{"compound": "AgInTe2", "space_group": "Pna2_1", "system": "(010) slab, 4.5 Å thick layer", "method": "r²SCAN+D3(BJ)-ATM", "electron affinity χ [eV]": 3.57}
{"compound": "Y2MnS4", "space_group": "Cmc21", "system": "N substituting for S (site 4 of 4), 1 in 16", "method": "DFT-r2SCAN", "remark": "not the ground state", "energy of substitution [eV]": 2.47}
{"compound": "ZnPb4Se4Te", "space_group": "I4mm", "method": "GFN1-xTB (tight binding)", "atomic volume [Å^3/atom]": 26.4}
{"compound": "Co2Te2ClBr", "space_group": "Pmm2", "system": "neutral Te-site vacancy (site 2 of 2), vs. pure elements, 24 atoms/cell", "method": "r²SCAN+rVV10", "E_f [eV]": 1.25}
{"compound": "BaAgSi", "space_group": "Immm", "system": "(100) slab, 6.7 Å thick layer", "method": "PET-OMat-S (machine-learned potential)", "specific surface energy [J m⁻²]": 0.64}
{"compound": "RuIr2Co", "system": "film, in (100) orientation,, film thickness ca. 8 Å, Miller indices {110} in the underlying tetragonal lattice, Ni substitution at the outermost Ru positions", "method": "DFT-r2SCAN", "remark": "doubtful", "workfunction [eV]": 4.98}
{"compound": "Au8In", "space_group": "C2/m", "system": "(100) slab, 17.2 Å thick layer", "method": "DFT-PBEsol", "average distance from each atom to its closest neighbor [Å]": 2.825, "film thickness (nucleus to nucleus) [Å]": 15.57, "min. internuclear distance [Å]": 2.769}
{"compound": "Hf3TiS5Se3", "space_group": "Cm", "system": "sheet, 2 layers", "method": "rVV10", "energy of cleavage [J m⁻²]": 0.40}
{"compound": "Mg5Sc3", "space_group": "I4/mmm", "method": "DFT-r2SCAN", "unit-cell edge length a [Å]": 5.057, "cell parameter along the c axis [Å]": 14.32, "mass per unit volume [g/cm³]": 2.325, "average distance from each atom to its closest neighbor [Å]": 3.084, "min. internuclear distance [Å]": 3.083}
{"compound": "VW2", "space_group": "I4/mmm", "method": "DFT-r2SCAN", "unit-cell edge length a [Å]": 3.105, "cell parameter along the c axis [Å]": 9.281}
{"compound": "zinc-blende CdS", "system": "C substitutional on S, substituted fraction x = 1/16", "method": "DFT (LDA)", "remark": "doubtful: it includes the strain energy of another functional's geometry", "energy of substitution [eV]": 6.73}
{"compound": "BaFe2Ga5", "space_group": "C2/m", "method": "DFT-HSE06", "calculated E_g [eV]": 0.00}
{"compound": "YAgSSe", "space_group": "Cmm2", "system": "neutral Y vacancy (next to 4 S and 2 Se), 32-atom cell, from the pure elements", "method": "TM", "remark": "doubtful: it includes the strain energy of another functional's geometry", "E_f [eV]": 7.69}
{"compound": "La3FeAl2O9", "space_group": "P-3m1", "system": "neutral La-site vacancy (site 1 of 2), 45-atom supercell", "method": "DFT-HSE06", "calculated gap between the highest occupied and lowest unoccupied levels [eV]": 2.570, "total magnetic moment per cell [Bohr magnetons]": 6, "max. atomic spin moment m_s [Bohr magnetons]": 1.882}
{"compound": "GaAl3As4", "space_group": "I-42m", "system": "neutral antisite Ga on the Al sublattice (site 2 of 2), 32-atom supercell", "method": "DFT-r2SCAN", "avg. 1NN radial relaxation around the defect (+ outward, − inward) [Å]": 0.004, "maximum change in position of a host atom [Å]": 0.004}
{"compound": "Nb4VRu", "space_group": "P4/mmm", "method": "SOGGA", "D(E) averaged from about 0.4 eV below to about 0.4 eV above E_F [states/eV per atom]": 0.898}
{"compound": "Y8InSe4", "space_group": "I4/m", "method": "DFT-r2SCAN", "atomic volume [Å^3/atom]": 27.5}
{"compound": "Zn2PBr", "space_group": "I-42d", "method": "DFT-HSE06", "ΔH_f [eV/atom]": -0.58}
{"compound": "SrAgAl2Si", "space_group": "Imm2", "system": "(010) surface, 4.4 Å film", "method": "HSE12s", "calculated E_g [eV]": 0.00}
{"compound": "W7Mo5", "space_group": "Cmmm", "system": "neutral antisite W on the Mo sublattice (site 3 of 3), 24-atom supercell", "method": "r²SCAN+SOC", "D(E) averaged from about 0.4 eV below to about 0.4 eV above E_F [states/eV per atom]": 0.486}
{"compound": "Ga5Al3Se7S", "space_group": "P3m1", "system": "P substitutional on Se (site 3 of 7), P doping level: 3.57%", "method": "r²SCAN+D3(BJ)", "calculated maximum bandgap in the neighbourhood of the Fermi energy [eV]": 0.451, "calculated gap between the highest occupied and lowest unoccupied levels [eV]": 0.287}
{"compound": "WReS4", "space_group": "Cm", "system": "sheet, 2 layers", "method": "DFT (LDA)", "D(E) averaged from about 0.2 eV below to about 0.2 eV above E_F [states/eV per atom]": 0.492}
{"compound": "monoclinic AlNbO4", "space_group": "C2/m", "system": "(110) surface, 10.7 Å film", "method": "DFT-HSE06", "average distance from each atom to its closest neighbor [Å]": 1.834, "film thickness (nucleus to nucleus) [Å]": 9.732, "min. internuclear distance [Å]": 1.781}
{"compound": "ZrRhPdAl", "space_group": "I-4m2", "system": "neutral antisite Pd on the Rh sublattice, vs. pure elements, 32 atoms/cell", "method": "DFT-r2SCAN", "E_f [eV]": 0.54}
{"compound": "Ag2AuVS4", "space_group": "I-42m", "system": "(100) surface, 8.3 Å film", "method": "DFT-HSE06", "remark": "doubtful: it includes the strain energy of another functional's geometry", "specific surface energy [J m⁻²]": 0.18}
{"compound": "Ta8Nb", "space_group": "I4/mmm", "method": "mBEEF", "D(E) averaged from about 0.2 eV below to about 0.2 eV above E_F [states/eV per atom]": 1.401}
{"compound": "MgCu3O4", "space_group": "Pm-3m", "method": "WC", "remark": "doubtful: it includes the strain energy of another functional's geometry", "enthalpy of mixing ΔH_mix from the Fm-3m end members MgO and CuO [meV per atom]": -24.50}
{"compound": "BaSrZn2SiSn", "space_group": "P3m1", "system": "neutral antisite Zn on the Sn sublattice, 24-atom supercell", "method": "DFT-r2SCAN", "avg. 1NN radial relaxation around the defect (+ outward, − inward) [Å]": -0.117, "maximum change in position of a host atom [Å]": 0.117}
{"compound": "Hf2Cr3Mn", "space_group": "R-3m", "system": "Ta substitutional on Hf, substituted fraction x = 1/8", "method": "LAK", "remark": "doubtful: it includes the strain energy of another functional's geometry", "energy of substitution [eV]": -0.06}
{"compound": "Ga3Al3P5As", "space_group": "P2", "system": "neutral P-site vacancy (site 2 of 3), vs. pure elements, 24 atoms/cell", "method": "WC", "E_f [eV]": 3.54}
{"compound": "K2HgGeSe4", "space_group": "I-42m", "method": "DFT (LDA)", "remark": "doubtful", "orientationally averaged effective hole mass (harmonic average) [m0]": 1.030}
{"compound": "Cu2SiTe3", "space_group": "Cc", "method": "DFT-PBEsol", "atomic volume [Å^3/atom]": 25.4}